We ran r²SCAN on the hafnium–chlorine complex (Hf<sub>Zr</sub>–Cl<sub>O</sub>) in baddeleyite (ZrO<sub>2</sub>) (charge state +1, at the O site coordinated by 3 Zr at 2.05–2.16 Å) (remark: such values missed their lab check) and found that its initial-state O 1s BE shift vs. pristine bulk (one atom at 3.4 Å from the defect center, lower-valued of 2 distinct environments there) is 0.11 eV, its initial-state chemical shift of the oxygen 1s binding energy, referenced to the perfect lattice, for the atom with the higher value of 2 distinct kinds lying 3.4 Å from the centre of the defect is 0.21 eV, its initial-state O 1s core-level shift ΔE<sub>B</sub> with respect to the perfect crystal for the atom at 3.5 Å from the defect centre is 0.17 eV, its initial-state O 1s BE shift vs. pristine bulk (one atom at 3.8 Å from the defect center, lower-valued of 2 distinct environments there) is 0.10 eV, its initial-state chemical shift of the oxygen 1s binding energy, referenced to the perfect lattice, for the atom with the higher value of 2 distinct kinds lying 3.8 Å from the centre of the defect is 0.21 eV and its initial-state O 1s core-level shift ΔE<sub>B</sub> with respect to the perfect crystal for the atom at 4.9 Å from the defect centre is 0.32 eV.